compound  symmetry  functional  remark  result
gold indium bromide AuInBr4  P3m1  DFT-LDA  -  density of states N(E) averaged over approximately EF ± 0.2 eV 0.922 states/eV per atom
SnSi2Ge3  Imm2  GFN1-xTB (tight binding)  without LO-TO splitting  ω_max(Γ) 351 cm^-1